Simulation summary

## (0001)-oriented α-Al2O3 with its surface hydroxylated to 15.3 bridging OH per nm², surface O atom (bonded to 2 Al, and to Si of the adsorbate; accepting an H bond from O; level with the adsorbate-free surface's top heavy atom) beside the adsorbed product of the step O-H* + Si2Cl6 → O-Si(SiCl3)Cl2* + HCl (SiCl3 = trichlorosilyl), at a coverage of 0.73/nm²
r2SCAN on r2SCAN+rVV10 geometries results
remark: the product may have lower forms
Bader charge on O in the ground state: -1.63 e
Bader atomic charge q(O) in the core-hole final state, hole charge counted: -0.94 e

## rutile SnO2, Re on Sn's site, charge +3
DFT-r2SCAN results
average net Bader charge of 6 oxygen atoms at a distance of 1.9 Å from the defect centre: -1.09 e
average net Bader charge of 2 tin atoms at a distance of 3.2 Å from the defect centre: 2.56 e
average net Bader charge of 4 oxygen atoms at a distance of 3.6 Å from the defect centre: -1.26 e
average net Bader charge of 3 oxygen atoms at a distance of 3.7 Å from the defect centre: -1.25 e

## m-HfO2, Ti incorporated on the Hf sublattice (Ti(Hf)), charge 0, atom: O with 3 Hf at 2.12 to 2.20 Å and 1 Ti at 2.31 Å, 2.3 Å from the defect
DFT-r2SCAN results
ground-state Bader charge of O: -1.33 e
change in O Bader charge relative to the perfect crystal: 0.02 e

## α-quartz SiO2, O-P pair (O(i)–P(Si)), charge +1, atom: O with 1 O at 1.47 Å and 1 P at 1.58 Å, part of the defect
DFT-r2SCAN results
ground-state Bader charge of O: -0.82 e
change in O Bader charge relative to the perfect crystal: 0.80 e

## (2×2)-O_fcc/Ir(111) at θ_O = 0.25, O atom (bonded to 3 Ir of the surface) of reacted N2O (split into N2 (on Ir) and O (on Ir)), at a coverage of 0.98/nm²
r2SCAN on r2SCAN+rVV10 geometries results
remark: other products may be lower
Bader charge on O in the ground state: -0.73 e
Bader atomic charge q(O) in the core-hole final state, hole charge counted: -0.61 e
Bader electron gain ΔN of the adsorbate in response to core ionization (overestimates the transferred charge): 0.90

## orthorhombic Hf0.5Zr0.5O2 sandwiched between two TiN(111) electrodes with 5.6 extra O/nm², O atom (bonded to 2 Zr at 2.12 to 2.22 Å, 1 Hf at 2.13 Å and 1 La at 2.39 Å; bonded to the added La; 3.9 Å into the orthorhombic Hf0.5Zr0.5O2 from the electrode's outer plane that the polarization points towards) at La on Hf's site (2.8 Å into the orthorhombic Hf0.5Zr0.5O2 from the electrode's outer plane that the polarization points towards) in a stack
DFT-r2SCAN results
remark: one small model of the interface; the oxide has a head-to-head domain wall
Bader charge on O in the ground state: -1.38 e

## monoclinic ZrO2, W incorporated on the Zr sublattice (W(Zr)), q = +2
DFT-r2SCAN results
average net Bader charge of 2 oxygen atoms at a distance of 1.9 Å from the defect centre: -1.16 e
average net Bader charge of 3 oxygen atoms at a distance of 2.0 Å from the defect centre: -1.25 e
average net Bader charge of 2 oxygen atoms at a distance of 2.2 Å from the defect centre: -1.31 e
net Bader charge of one zirconium atom located 3.4 Å from the centre of the defect: 2.67 e
average net Bader charge of 5 zirconium atoms at a distance of 3.5 Å from the defect centre: 2.67 e
net Bader charge of one zirconium atom located 3.6 Å from the centre of the defect: 2.67 e

## SiC (F-43m), O on Si's site at the coherent twin boundary on (111), a rotation twin, charge 0
DFT-r2SCAN results
Bader charge on O at the site closest to the fault plane: -0.85 e
nearest-neighbor distance of O on the site nearest the fault plane: 1.547 Å
net atomic charge of O from Bader analysis, far from the fault: -0.85 e
shortest interatomic distance to O at a site far from the fault: 1.55 Å
relaxation volume far from the fault: 1.1 Å^3

## hydroxylated wurtzite ZnO(0001) (5.6 bridging OH/nm²), surface O atom (bonded to 2 H and Zn; donating an H bond to O, donating an H bond to S; 0.6 Å above the adsorbate-free surface's top heavy atom) beside reacted EtSH (split into C2H5S (on Zn) and H (on O)), at a coverage of 0.92/nm²
r2SCAN on r2SCAN+rVV10 geometries results
remark: the slab has an unscreened polarization field; other products may be lower
Bader charge on O in the ground state: -1.34 e
Bader atomic charge q(O) in the core-hole final state, hole charge counted: -0.87 e

## beta-Ga2O3 (C2/m), interstitial O, charge 0, on the O site with 3 Ga at 1.84 to 1.94 Å
DFT-r2SCAN results
net Bader charge of one oxygen atom located 3.2 Å from the centre of the defect: -1.30 e

## clean amorphous InGaZnO4 surface, O atom (bonded to C and Si; O-C 1.41 Å, O-Si 1.69 Å) of intact adsorbed Si(OEt)4, at a coverage of 0.86/nm²
r2SCAN on r2SCAN+rVV10 geometries results
remark: one small patch, and a learned potential made the glass; at best metastable, as a reacted form is lower
Bader charge on O in the ground state: -1.38 e
Bader atomic charge q(O) in the core-hole final state, hole charge counted: -0.79 e
Bader electron gain ΔN of the adsorbate in response to core ionization (overestimates the transferred charge): 0.12

## HfZrO4 (Pc, No. 7), C-Al pair (C(O)–Al(Hf)), polar orthorhombic phase, Hf and Zr in alternate (001) planes, charge +3, on the O site with 2 Hf at 2.04 to 2.13 Å and 1 Zr at 2.17 Å, atom: O with 1 C at 1.29 Å, 1 Hf at 2.16 Å and 1 Zr at 2.51 Å, 1.3 Å from the defect
DFT-r2SCAN results
ground-state Bader charge of O: -1.28 e
change in O Bader charge relative to the perfect crystal: 0.04 e